Benchmark for U6Mn (I4/mcm)

Density: calculated: r²SCAN 17.97 g/cm³ | experiment: 17.8 g/cm³; 17.4 g/cm³ (theoretical density)
Band gap: calculated: r²SCAN 0.00 eV | experiment: 0 eV (D2_c, a metal, no gap)